compound	symmetry	system	method	remark	result
InSn	Pmmn	-	optB86b-vdW	-	DOS within ~0.2 eV of E<sub>F</sub> 0.476 states/eV per atom
Hf2Ti2C3	I4/mmm	-	PBEsol	-	DOS within ~0.2 eV of E<sub>F</sub> 0.437 states/eV per atom; G<sub>H</sub> 137.7 GPa; Young's modulus (Voigt–Reuss–Hill average) 338.0 GPa; C<sub>11</sub> 455.3 GPa; C<sub>12</sub> 87.09 GPa; C<sub>13</sub> 100.5 GPa
tetragonal Ba<sub>2</sub>VO<sub>4</sub>	I4/mmm	+2% biaxial strain parallel to (100)	vdW-DF2	-	DOS within ~0.2 eV of E<sub>F</sub> 0.479 states/eV per atom; spin polarization near E<sub>F</sub> 96.10 %; maximum local spin moment 0.913 μ_B
C54-titanium disilicide	-	(100)-plane biaxial strain: +1.6%, cell clamped out of plane	r2SCAN+rVV10	-	DOS within ~0.2 eV of E<sub>F</sub> 0.357 states/eV per atom; E(ε) − E(0) 8.212 meV per atom; average in-plane stress (tensile positive) 5.992 GPa
rhombohedral CdSnAsSb	R3m	uniaxial [0001] strain of +1.5%	HSE06	-	DOS within ~0.2 eV of E<sub>F</sub> 0.017 states/eV per atom; E(ε) − E(0) 1.418 meV per atom; uniaxial normal stress (compression negative) 0.944 GPa
orthorhombic PdInSb	Fmmm	-	r2SCAN	-	DOS within ~0.2 eV of E<sub>F</sub> 0.347 states/eV per atom; polarization-averaged intraband plasma energy 5.781 eV; ρ × λ (directional average) 13.17 10⁻¹⁶ Ω m²
tetragonal CuPt<sub>4</sub>	I4/m	+1.6% biaxial strain parallel to (001)	HSE06	-	DOS within ~0.2 eV of E<sub>F</sub> 0.576 states/eV per atom; E(ε) − E(0) 3.683 meV per atom; average in-plane stress (tensile positive) 2.547 GPa
cubic copper	Fm-3m	(110)-plane biaxial strain: +1.5%, cell clamped out of plane	MN12-L	-	DOS within ~0.2 eV of E<sub>F</sub> 0.289 states/eV per atom; mean Fermi speed 11.39 10⁵ m/s
trigonal In<sub>2</sub>GaAs<sub>2</sub>Sb	P3m1	-	HSE06	-	DOS within ~0.2 eV of E<sub>F</sub> 0.036 states/eV per atom
CaAuZn2Si	I4mm	-3.6% uniaxial strain along [100]	PBEsol	-	DOS within ~0.2 eV of E<sub>F</sub> 0.341 states/eV per atom; E(ε) − E(0) 7.179 meV per atom; uniaxial normal stress (compression negative) -3.066 GPa
tetragonal Zr<sub>2</sub>As	I4/mmm	uniaxial [001] strain of -2%	mTASK	-	DOS within ~0.2 eV of E<sub>F</sub> 0.518 states/eV per atom
tetragonal LaTi<sub>2</sub>PdAu	I4mm	with the lattice vectors of LaTi<sub>2</sub>PdRh	r2SCAN	-	DOS within ~0.2 eV of E<sub>F</sub> 1.075 states/eV per atom
tetragonal NbMoCu<sub>2</sub>Al<sub>4</sub>	P-4m2	-	HSE06	-	DOS within ~0.2 eV of E<sub>F</sub> 0.407 states/eV per atom
cubic MgHfIrZn	F-43m	-	PBEsol	-	DOS within ~0.2 eV of E<sub>F</sub> 0.551 states/eV per atom; mean Fermi speed 4.876 10⁵ m/s; G<sub>H</sub> 51.45 GPa; Young's modulus (Voigt–Reuss–Hill average) 138.0 GPa; C<sub>11</sub> 177.7 GPa; C<sub>12</sub> 128.2 GPa
tetragonal Cu<sub>8</sub>Ga	I4/mmm	-	PBEsol	-	DOS within ~0.2 eV of E<sub>F</sub> 0.308 states/eV per atom; G<sub>H</sub> 53.95 GPa; Young's modulus (Voigt–Reuss–Hill average) 145.6 GPa; C<sub>11</sub> 261.3 GPa; C<sub>12</sub> 78.39 GPa; C<sub>13</sub> 143.4 GPa
orthorhombic Au<sub>2</sub>In	Cmcm	with the lattice vectors of Li<sub>2</sub>In	r2SCAN	-	DOS within ~0.2 eV of E<sub>F</sub> 0.252 states/eV per atom; polarization-averaged intraband plasma energy 8.013 eV; ρ × λ (directional average) 10.34 10⁻¹⁶ Ω m²
trigonal LaAl<sub>2</sub>Ge<sub>2</sub>	P-3m1	-	r2SCAN+rVV10	-	DOS within ~0.2 eV of E<sub>F</sub> 0.350 states/eV per atom
rhombohedral Hg<sub>4</sub>Se<sub>3</sub>Te	R-3m	-	r2SCAN+rVV10	doubtful	DOS within ~0.2 eV of E<sub>F</sub> 0.433 states/eV per atom
tetragonal CaMg<sub>2</sub>Cu<sub>2</sub>	I4/mmm	-	MS2	-	DOS within ~0.2 eV of E<sub>F</sub> 0.459 states/eV per atom
hexagonal ZnNi<sub>2</sub>Cu<sub>3</sub>	P6/mmm	with the lattice vectors of MgNi<sub>2</sub>Cu<sub>3</sub>	WC	-	DOS within ~0.2 eV of E<sub>F</sub> 0.526 states/eV per atom; maximum local spin moment 0.000 μ_B
tetragonal CaRu<sub>2</sub>GeAs	I4mm	-0.5% biaxial strain parallel to (100)	r2SCAN-L	-	DOS within ~0.2 eV of E<sub>F</sub> 0.548 states/eV per atom; E(ε) − E(0) 0.724 meV per atom; average in-plane stress (tensile positive) -0.945 GPa
orthorhombic C<sub>2</sub>GeSi<sub>7</sub>	Imm2	-	vdW-DF-cx	-	DOS within ~0.2 eV of E<sub>F</sub> 0.064 states/eV per atom
hexagonal CsBC	P-6m2	-	PBEsol	-	DOS within ~0.2 eV of E<sub>F</sub> 0.085 states/eV per atom; G<sub>H</sub> 84.27 GPa; Young's modulus (Voigt–Reuss–Hill average) 202.1 GPa; C<sub>11</sub> 347.9 GPa; C<sub>13</sub> -5.65 GPa; C<sub>33</sub> 208.5 GPa
NiAlGe	F-43m	+2.4% uniaxial strain along [110]	HSEsol	-	DOS within ~0.2 eV of E<sub>F</sub> 0.266 states/eV per atom; mean Fermi speed 11.14 10⁵ m/s; E(ε) − E(0) 3.804 meV per atom; uniaxial normal stress (compression negative) 4.191 GPa